We ran DFT-PBEsol on Bi2Sc3V3 (Amm2, no. 38) (P = 1 GPa) (remark: doubtful) and found that its DOS near EF (about ±0.2 eV) is 1.169 states/eV per atom.
We ran DFT (LDA) on Ga2GeSe2Te2 (I-4m2, no. 119) and found that its atomic volume is 23.3 Å3/atom.
When Li2VTe2 (P-4m2) is calculated with PET-OMat-S (machine-learned potential) (remark: without LO-TO splitting), the highest optical phonon frequency at Γ is 327 cm^-1.
We ran DFT-r2SCAN on AlCoIrNi (F-43m, no. 216) and found that its DOS near EF (about ±0.2 eV) is 0.455 states/eV per atom, its mean Fermi speed is 3.822 10⁵ m/s, its spin polarisation in the vicinity of the Fermi level is -32.48 % and its highest spin moment of any atom is 1.681 μB.
We ran SevenNet-0 (machine-learned potential) on CdMgO6Sn2 (R3, no. 146) (-0.75% isotropic strain within the (10-10) plane) and found that its atomic volume is 12.5 Å3/atom.
When SiO2 (P1) is measured, the density is 2.281 g/cm³ (α-tridymite, triclinic (pseudo-orthorhombic)). We ran DFT-PBEsol on silicon dioxide (SiO2) (P1, no. 1) and found that its a is 4.938 Å, its b is 7.111 Å, its lattice parameter c is 7.119 Å, its volumetric mass density is 1.927 g cm⁻³, its mean distance to the closest neighbouring atom is 1.622 Å and its minimum distance from Si to any other atom is 1.611 Å.
We ran DFT-PBEsol on CoPd (P-6m2) and found that its volumetric mass density is 10.74 g cm⁻³, its mean distance to the closest neighbouring atom is 2.598 Å, its a is 2.651 Å, its lattice parameter c is 4.200 Å and its Pd-site bond length averaged over the 12 nearest neighbours is 2.625 Å.
We ran HSE06@PBE on CaIn2Se4 (I-42m) and found that its calculated Eg is 1.83 eV.
Measurements on unstrained NaBr (NaCl structure, Fm-3m) find a band gap of 7.5 eV. We ran GW (G0W0 from PBE) on rock-salt sodium bromide (Fm-3m, no. 225) (-0.75% isotropic strain within the (111) plane) and found that its calculated Eg (direct) is 6.493 eV.
We ran PBE+D3 on AgCl2Li (R-3m, no. 166) (-1% uniaxial strain parallel to [0001]) and found that its strain energy Es is 0.217 meV per atom and its applied uniaxial stress (σ > 0 for tension) is -0.376 GPa.
In experiments on InP (F-43m), the bulk modulus is 72.5 GPa. We ran DFT-PBEsol on WZ indium(III) phosphide and found that its bulk elastic modulus is 67 GPa.
We ran MACE-MPA-0 (machine-learned potential) on CoNi2Si6 (Immm, no. 71) (-1% isotropic strain within the (001) plane) and found that its atomic volume is 13.1 Å3/atom.